Calculated properties

ZrGeO4 (space group I-4m2) was studied in rigid-ion Morse (force field) (remark: doubtful: it relaxed to a cell whose proportions differ from the given one's by over 8%), where its minimum optical phonon frequency ω_min at the Γ point (imaginary modes negative) equals 162.8 cm^-1. Within PBE, L10 CuNi (space group P4/mmm, #123) is found to have a volume per atom of 11.3 Å^3/atom. Within PBEsol, MoTiSi4 (space group Amm2, #38) (-0.8% strain applied along the [100] axis) is found to have an a of 3.545 Å, a cell length b of 3.465 Å, a unit-cell edge length c of 13.52 Å, a density of 5.120 g/cm^3, an average nearest-neighbor distance of 2.483 Å and a shortest center-to-vertex distance in the Si coordination polyhedron of 2.409 Å. Within PBE+D3, SnIn4Cu3 (space group P4mm, #99) (remark: doubtful: it includes the strain energy of another functional's geometry) is found to have a formation energy of 0.10 eV per atom.